orthorhombic Rb2PbO3 in Cmc21, #36 | optPBE-vdW | calculated band-gap energy 1.25 eV
trigonal Ti3Se4Te2 in P3m1, #156 | rVV10 | minimum optical phonon frequency ω_min at the Γ point (imaginary modes negative) 21.39 cm⁻¹
Hg4CdSeTe4 in R3m, +1.2% shear strain between [11-20] and [0001] | HSE06 | calculated band-gap energy 0.00 eV
trigonal Cs2InScS4 in P-3m1, #164 | LDA (remark: without LO-TO splitting) | highest Γ-point phonon frequency 340 cm⁻¹
orthorhombic InGa3Al2Sb6 in Pmm2, #25 | PET-OMAD-S+D3(BJ) (machine-learned potential) | volume per atom 28.7 A^3/atom
CdHg2Mn2O5 in R3m, on the lattice of CdHg2Zn2O5 | PBEsol+DMFT | maximum long-time d-shell magnetic moment in the paramagnetic phase 4.771 μ_B | max. instantaneous d moment 4.794 μ_B
full-Heusler TaFe2Al in Fm-3m, at 8 GPa | PET-MAD-S 1.6+D3(BJ) (machine-learned potential) | direction-averaged lattice contribution to the thermal conductivity at 300 K 47.89 W m-1 K-1 | mean phonon thermal conductivity κph at 300 K, excluding phonon-isotope scattering 48.73 W m-1 K-1
RaSrBiAsO6 in R3, on the lattice of BaSrBiAsO6 | HSE06 | calculated band-gap energy 2.76 eV
tetragonal NbTaSi in I4/mmm, #139 | LDA | N(E) within ~0.4 eV of EF 0.569 states/eV per atom
monoclinic MgCu2SiSSe3 in Cm, #8 | MACE-MPA-0 (machine-learned potential) | formation energy per atom -0.58 eV atom⁻¹
cubic Au2ZnGe in Fm-3m, #225 | rSCAN | volume per atom 17.1 A^3/atom
HfTaB4 in Pmmm | SevenNet-l3i5 (machine-learned potential) | formation energy per atom -0.86 eV atom⁻¹
orthorhombic TaZrSi in Fmmm, #69 | PET-OMAD-S (machine-learned potential) | volume per atom 17.1 A^3/atom
B2 MnZn in Pm-3m | PBEsol+DMFT | maximum long-time d-shell magnetic moment in the paramagnetic phase 3.295 μ_B | max. instantaneous d moment 3.463 μ_B
rhombohedral Ga5N2As3 in R3m, #160 | SOGGA | calculated band-gap energy 0.00 eV
Li2CaOS in P4/mmm | MS-PBEl | me* 0.48 m₀
hexagonal Mg3CuGa2Al3 in P-62m, #189 | PBEsol | electrical resistivity at 300 K 9.8 micro-ohm cm
orthorhombic LiGeNO in Pmmn, #59 | mTASK | calculated minimum direct band gap 3.390 eV
orthorhombic BaSrZn3O5 in Amm2, #38 | HSE06 | volume per atom 14.8 A^3/atom
orthorhombic LaYRu2Ge2Si4 in Amm2, #38 | r²SCAN | N(E) within ~0.2 eV of EF 0.357 states/eV per atom
Tl2Ga2Se3Te in R3m | HISS | calculated minimum direct band gap 0.724 eV
monoclinic CuAgSiSe3 in P21, #4 | PBEsol | reciprocal of the direction-averaged inverse hole effective mass 0.701 m₀ | shear modulus (VRH average) 21.89 GPa | Young's modulus (Voigt–Reuss–Hill average) 59.18 GPa | highest Γ-point phonon frequency of the simulation cell 425.8 cm⁻¹ | enthalpy of mixing ΔH_mix from the Cmc21 end members Cu2SiSe3 and Ag2SiSe3 2.221 meV per atom | ν (Hill average) 0.351
CaMnSe2O8 in C2/m | r2SCAN0 | volume per atom 14.0 A^3/atom
monoclinic ordered Sn0.25Ge0.375Si0.375 in Cm, #8 | PBEsol | shear modulus (VRH average) 42.58 GPa | Young's modulus (Voigt–Reuss–Hill average) 105.4 GPa | highest Γ-point phonon frequency of the simulation cell 385.7 cm⁻¹ | enthalpy of mixing ΔH_mix from the Cm end members Ge5Si3 and Sn5Si3 13.46 meV per atom | ν (Hill average) 0.237 | HV (empirical estimate) 6.430 GPa